Calculated properties

## reaction Ru(PhEt)(chd)* → Ru(PhEt)* + chd* on Ru(0001) precovered with 10.1 H per nm², 1.59 nm² cell, PhEt: ethylbenzene, chd: 1,3-cyclohexadiene
harmonic transition-state theory on rev-vdW-DF2 results
remark: this method missed its lab check on clean surfaces' barriers; the search may have missed a lower arrangement of the layer; only an estimate, as no saddle converged; may be too fast, as any rise to the separated fragments isn't counted
log10 of the forward rate constant in s⁻¹ (200 °C): -23.6
log10 of the forward rate constant in s⁻¹ (300 °C): -16.8
log10 of the forward rate constant in s⁻¹ (400 °C): -12.0
log10 of the reaction probability per collision from the gas (300 °C, if the layer doesn't block it): -20.9

## O-deficient site (V_O) with 2 H added, close to the a-Al2O3/a-InGa3Zn2O8 interface, a-InGa3Zn2O8 side of interface 1, d = 1.1 Å
HISS results
remark: one site in one model; one charge is only metastable; the glass itself may hold the carrier; includes a wider rearrangement of the stack; the same calculation in HSE06 missed its lab check
transition level above valence band of amorphous InGa3Zn2O8 (+2/0): 4.21 eV

## fluorinated (111) surface of cubic bixbyite In2O3, 3.4 F atoms/nm², reaction In* + 3 F* + 3 Si(CH3)3(OCH3)(g) → In vacancy + In(OCH3)3(g) + 3 SiF(CH3)3(g) at a top In atom (originally bonded to 3 O and 3 F), 1.78 nm² supercell
HSE06-D3(BJ)//r²SCAN+rVV10 results
remark: r2SCAN+rVV10 missed its lab check on which materials etch
overall reaction energy per atom removed: 5.65 eV

## As dangling bond with one As, one Ga and one In back-bond near the Al2O3/As-terminated In0.5Ga0.5As(001) interface, 1.4 Å into the In0.5Ga0.5As from interface 2, the lower As-terminated (001) face of In0.5Ga0.5As against Al2O3, total charge 0, reaction: among the atoms of As• + HF, a step that breaks As-H and forms As-H
HISS results
remark: one path at one site in one model; the dangling bond's spin starts on another atom; the products have a lower arrangement; not checked against measurements
energy of the final state relative to the neutral dangling bond alone and HF in the gas: -1.52 eV

## BBB* → B2* + B* on the Al-terminated RuAl(100) surface
r²SCAN+rVV10//rev-vdW-DF2 results
remark: not checked against measurements
reaction energy (each species adsorbed separately): 2.01 eV

## dissociation of SiHFI2 into SiHI2 and F in the gas phase
ωB97M-V//ωB97X-D3(BJ) results
remark: not checked against measurements
bond dissociation energy at 0 K: 6.34 eV

## bcc Mo(100) under a thin melt-quenched SiC layer, layer of 44 atoms per nm², mean of 2 samples, 159 Å² surface cell
LAK + Boltzmann transport results
remark: the same calculation in r2SCAN missed its lab check; a learned potential made the layer; the bare face reconstructs in this cell
diffuseness 1 - p of electron scattering (share of drift momentum lost, 0 if specular): 0.600
added resistivity times thickness per surface of a thick film: 8.07 μΩ cm nm

## phosphorus-doped oxide (PSG) with 1 P per 8 Si (Si32P4O74 cell), reaction P-O + H2O → P-OH + H-O of one molecule with one P-O bond, at one 1.58 Å bond picked for a low transition state and for a low product, with the attacked P bonded to 4 O, and the leaving O to 1 P and 1 Si at an angle of 147° to the bond
PBE0-D3(BJ) on r²SCAN+rVV10 geometries results
remark: the glass is a bond-switching model; the highest of 2 saddles; the H passes by way of another atom; a higher saddle may lie on the way
calculated gap of the cell at Γ (at the transition state): 7.35 eV

## AP-stacked bilayer SnS2 along the sliding path from AbC AcB to AbC BaC, compressed along the stacking direction at 1 GPa, stacking written bottom first, anions in caps
rev-vdW-DF2 results
remark: not checked against measurements; sensitive to the choice of valence shells
sliding barrier: 29.56 meV per unit cell
sliding barrier per area: 2.526 meV/Å²
peak interlayer shear stress: 601 MPa

## bare Mo(110) surface, reaction MoO2Cl2 → MoO2Cl* + Cl* at a full inhibitor layer of 3-hexyne (bound by hexyne → C6H9* + ½ H2; 3.3 per nm²), less one molecule per cell,, cell footprint 1.54 nm², gas pressure set to 10 Pa
transition-state theory on optB88-vdW//r²SCAN+rVV10 results
remark: not checked against measurements; an unconfirmed saddle; other bonds change too; the product can fall back, so it assumes a further step that takes 1 s; with estimated vibrations
log10 of the net rate per site in s⁻¹, ignoring competing reactions (250 °C): -0.3
log10 of the net rate per site in s⁻¹, ignoring competing reactions (400 °C): -0.2
log10 of the net rate per site in s⁻¹, ignoring competing reactions (550 °C): -0.2

## a free-standing (001) film of 6 cation layers cut from antipolar orthorhombic (Pbca) HfO2, indexed on a 10.0 × 5.2 × 5.0 Å cell, bare
r²SCAN+rVV10 results
remark: not checked against measurements; the k-mesh can miss a band edge
ionisation energy (mean of both faces): 7.08 eV
electron affinity (mean of both faces): 3.06 eV
calculated band gap (counting any surface states): 4.03 eV

## NbAs [I4_1md], free-standing (001) nanofilm (thickness 1.77 nm), asymmetric slab of 12 atomic layers, ordered N adlayer (8.3 atoms/nm²) on the Nb-terminated top surface, 300 K, transport along the lower-conductivity in-plane <100> direction
PBEsol + non-self-consistent spin-orbit coupling on rescaled r²SCAN geometries results
remark: not checked against measurements
ballistic conductance per width (Fermi level shifted by -0.2 eV): 9.23 G₀/nm
ballistic conductance per width (Fermi level shifted by -0.1 eV): 8.28 G₀/nm
ballistic conductance per width (Fermi level shifted by +0.1 eV): 5.12 G₀/nm
ballistic conductance per width (Fermi level shifted by +0.2 eV): 3.87 G₀/nm